Calculated properties

Within SOGGA, LiNbO3-type ZnTiO3 (R3c, no. 161) is found to have a computed lowest direct band-gap energy E_dir of 2.864 eV. As measured, ZnTiO3 (R-3) has a band gap of 3.1 eV.
Within r2SCAN, trigonal In2 N1 P1 (P3m1, no. 156) (pressurized to 1.5 GPa) (remark: without LO-TO splitting) is found to have a highest Γ-point phonon frequency of 548 cm^-1.
Within LDA, Al5P4As (I-4) is found to have an orientationally averaged effective hole mass (harmonic average) of 0.325 mₑ.
Within PET-OMAD-S (machine-learned potential), TiNb2Pt (Ama2) is found to have a polycrystalline shear modulus in the Voigt-Reuss-Hill approximation of 80.18 GPa, a polycrystalline Young's modulus (Hill) of 209.6 GPa, a Poisson's ratio (Hill) of 0.307, a longitudinal sound speed in the polycrystalline material of 5.149 km s⁻¹, a polycrystalline transverse sound velocity of 2.718 km s⁻¹ and a ΘD (elastic) of 356.1 K.
Within MACE-MPA-0 (machine-learned potential), monoclinic Hf1 Pt10 Ta1 (C2/m, no. 12) is found to have a polycrystalline transverse sound velocity of 2.038 km s⁻¹ and a ΘD (elastic) of 270.7 K.
Within PET-OMat-S (machine-learned potential), tetragonal Ag1 Ni1 Pt1 Zn1 (I-4m2, no. 119) is found to have a heat of formation of -0.12 eV/atom.
tetragonal In3 La1 (I4/mmm, no. 139) was studied in PBEsol, where its DOS within ~0.2 eV of EF equals 0.737 states/eV per atom, its mean Fermi velocity ⟨vF⟩ equals 5.447 10⁵ m/s, its Drude ħω_p (rms average over x, y and z) equals 5.333 eV, its Drude ħω_p (ab-plane component) equals 5.205 eV, its unscreened plasma frequency along c equals 5.580 eV and its product of resistivity and electron mean free path, averaged over directions equals 11.53 10⁻¹⁶ Ω m².
Within r2SCAN+D3(BJ), monoclinic As1 Ge1 (C2/m, no. 12) is found to have a mean atomic volume of 24.0 Å³/atom.
monoclinic Al1 Ga2 Te3 (C2/m, no. 12) (+2.4% strain applied along the [010] axis) was studied in PET-OMat-S+D3(BJ) (machine-learned potential), where its mean atomic volume equals 30.3 Å³/atom.
tetragonal Pb4 S1 Se2 Te1 (P4/mmm, no. 123) (biaxially strained by +0.5% in the (001) plane) was studied in LDA, where its mean atomic volume equals 28.0 Å³/atom.
Within N12, monoclinic Ga4 O8 Si1 (C2/m, no. 12) (remark: doubtful: it includes the strain energy of another functional's geometry) is found to have a heat of formation of -2.10 eV/atom.
Within r2SCAN+SOC, monoclinic Hf1 O4 Sn1 (C2/c, no. 15) (biaxially strained by +0.75% in the (100) plane) is found to have a mean atomic volume of 11.4 Å³/atom.